DFT results

compound; symmetry; case; method; remark; result
excess Y atom dissolved in porous OSG (SiCOH) at two methyl groups per three Si; -; charge state q = +2, lowest-energy site per supercell, averaged over supercells; DFT-r2SCAN; the glass is a bond-switching model; "Bader charge on the Y atom 1.92 e; total magnetisation 1 Bohr magnetons"
molybdenum; Im-3m; Y diffusing by the vacancy mechanism, substitutional on the Mo site, paired with V_Mo; DFT-r2SCAN; -; "QTAIM (Bader) net atomic charge of Y at the saddle point 1.27 e; transition-state yttrium magnetic moment 0 Bohr magnetons; relaxation volume at the saddle point 2.2 Å³; shortest Y-Mo interatomic distance at the saddle point 2.78 Å"
tungsten; Pm-3n; Y diffusing by the vacancy mechanism, substitutional on the W site, paired with V_W; DFT-r2SCAN; -; "QTAIM (Bader) net atomic charge of Y at the saddle point 1.32 e; transition-state yttrium magnetic moment 0 Bohr magnetons; relaxation volume at the saddle point 1.9 Å³; shortest Y-W interatomic distance at the saddle point 2.58 Å"
ruthenium monosilicide; Pm-3m; point defect Y_Ru; DFT-r2SCAN; -; "Bader charge on Y 1.38 e; local magnetic moment on Y 0 Bohr magnetons; V_rel 16.1 Å³; minimum Y-Si distance 2.70 Å; minimum Y-Ru distance 2.94 Å"